First-principles data

According to B3LYP-D4/C-PCM, the transition state in the aqueous cleavage of the Si-O bond of Si(CH3)3-OSiH3 (a cluster model of a low-k organosilicate) by water (helped by NH3) (3 further explicit waters, etchant at 1 mol/L, direct path with no adduct; at this point: Si-O forms, Si-O breaks and H transfer) has a distance between the central Si and the leaving O of 1.888 Å, an abs(ν_imag) of 888 cm-1, a silicon–oxygen separation along the forming bond of 2.024 Å and an angle between the incoming and leaving groups at the reaction center of 176 deg.

According to PBEsol on HSE06 geometries, Cl on C's site next to interstitial H in 4H-SiC (P63mc) (4H polytype, charge +1, spin 1/2, on the quasi-cubic site of C, about C1 symmetry, nucleus: Si with 4 C at 1.89 to 1.90 Å and 1 Si at 2.61 Å, 2.61 Å from the atom with the most spin) (remark: the isotropic part lacks core polarization) has a ²⁹Si a_iso of -32.1 MHz and an A_dip(²⁹Si) (A∥ = A_iso + 2A_dip) of -2.19 MHz.

At the CCSD(T)//ωB97X-D3(BJ) level, the reaction of TiCl4 with HI to form TiCl3I and HCl in the gas phase (remark: the same calculation in ωB97M-V missed its lab check on activation energies; its basis overbinds saddles with such heavy atoms, so the barrier is probably too low) shows an enthalpy of the singlet transition state relative to the separated reactants at 298 K of 64.6 kJ mol⁻¹.

At the CCSD(T)//ωB97X-D3(BJ) level, the electron-induced dipolar dissociation of gaseous MoI4 into I⁻ and MoI3⁺ (remark: not checked against measurements) shows a thermochemical threshold at 0 K of 7.45 eV.

At the rev-vdW-DF2 level, the reaction Ru(cymene)(tmm)* + O* → Ru(cyclo[C(CH(CH3)2)CHCHC(CH2)CHCH])(tmm)* + OH* on Ru(0001) (cymene: p-cymene, tmm: trimethylenemethane) shows a breaking C-H bond distance at the TS of 1.46 Å, a H···O distance in the TS geometry (bond making) of 1.26 Å, a ν‡ (magnitude of the imaginary frequency, fixed slab) of 1420 cm-1, a Bader charge on the adsorbate in the transition state (net) of -0.87 e and a ZPE difference between transition state and initial state of -0.15 eV.

At the optB88-vdW//rev-vdW-DF2 level, SiH3Cl adsorbed on tetragonal MoSi2(110) with mixed Mo/Si termination (remark: the same calculation in rev-vdW-DF2 missed its lab check on binding energies) shows a harmonic ΔG_ads at 200 °C, 10 Pa of -0.32 eV, a harmonic ΔG_ads at 300 °C, 10 Pa of -0.07 eV and a harmonic ΔG_ads at 400 °C, 10 Pa of 0.17 eV.

At the r2SCAN on r2SCAN+rVV10 geometries level, the reaction Si-CH3 + HCl → Si-Cl + CH4 of one molecule with one Si-CH3 bond in hydrogenated amorphous silicon carbonitride (SiCN:H) with 39% H (modelled as Si36N22C28H54) (at one 1.87 Å bond picked for a low transition state, with the attacked Si bonded to 1 N and 3 C, and the leaving C to 3 H and 1 Si at angles of 111°, 111° and 112° to the bond) (remark: barely checked against measurements; the glass is a bond-switching model; probably about 0.2 eV too low, to judge by coupled cluster on molecules; the highest of 2 saddles; a higher saddle may lie on the way) shows a saddle-point energy (isolated molecule + pristine glass taken as zero) of 0.84 eV and a barrier height from the molecule's lowest-energy configuration adjacent to the bond of 0.86 eV.

According to r2SCAN ΔSCF on r2SCAN+rVV10 geometries, a Cl atom (bonded to Mo) of intact adsorbed MoO2Cl2 on bare MgO(100) (coverage 0.71 per nm²) (remark: its lab check passed, but had no case like this; a bond of the surface opens; less sure, as electrons probably drifted into a level that the hole pulls down) has a Cl 2p3/2 core-electron binding energy (CEBE) from the adsorbate-free substrate's vacuum level on a scale anchored to one measured line of 203.18 eV.

At the ωB97M-V//ωB97X-D3(BJ) level, gaseous RhMe(CO)4 (name: tetracarbonyl(methyl)rhodium) (remark: not checked against measurements; the ion is at best metastable) shows an adiabatic electron affinity of 0.47 eV and a vertical photodetachment energy of the anion of 1.46 eV.

According to HSE06 + Boltzmann transport with a constant mean free path, the Ca-In compound CaIn2 (P6_3/mmc) (r2SCAN structure) (remark: not checked against measurements) has an orbital magnetoresistance with the field perpendicular to the current (three-axis average, field × mean free path = 100 T nm) of 1.7 %, an orbital magnetoresistance with the field perpendicular to the current (three-axis average, field × mean free path = 1000 T nm) of 91 %, an orbital contribution to the longitudinal magnetoresistance at Bλ = 100 T nm, averaged over x, y and z of 0.28 % and an orbital contribution to the longitudinal magnetoresistance at Bλ = 1000 T nm, averaged over x, y and z of 5.1 %.

At the RPBE//r2SCAN+rVV10 level, the reaction H2 → H* + H* on clean (110)-oriented NiAl surface (0.92 nm² cell) (remark: r2SCAN+rVV10 missed its lab check on barriers) shows an activation barrier from the adsorbed state of 0.13 eV and an ETS − E(separated reactants) of 0.43 eV.

At the r²SCAN level, a Ga atom (bonded to 4 O; 3.54 Å from the defect) at an O vacancy (charge +2; the missing O was bonded to 2 In and 1 Ga; nearest metals In at 2.3 Å, In at 2.4 Å, Ga at 2.6 Å, Zn at 3.4 Å and Ga at 3.5 Å) in amorphous In-Ga-Zn-O (In:Ga:Zn = 3:1:2) (remark: not checked against measurements; a learned potential made the glass; without the cell's charged background, about 0.2 eV higher per unit of positive charge; with the core hole its sign may differ) shows a Ga 1s binding energy shift in the initial-state approximation, relative to the Ga mean in the pristine film of 0.29 eV and a ΔEB(Ga 1s, initial state) with respect to the same site in the defect-free cell of 0.12 eV.